Calculated properties

Calculations on orthorhombic Ta2V6Pd [Immm, orthorhombic] with r2SCAN yield an average nearest-neighbor distance around V (CN = 8) of 2.634 Å.